According to r²SCAN+rVV10, the ligand transfer F* + Hhfac → hfac* + HF, which hands hfac to a top Sn atom (originally bonded to 6 F) on SnF4(001) (1.65 nm² cell) has an O-Sn separation at the saddle point (bond formed in the reaction) of 1.97 Å, a H-F separation at the saddle point (bond formed in the reaction) of 1.01 Å, an interatomic H-O distance in the activated complex (bond cleaved by the reaction) of 1.38 Å, an interatomic F-Sn distance in the activated complex (bond cleaved by the reaction) of 2.86 Å and a lower limit of the imaginary vibrational frequency at the transition state of 22 1/cm.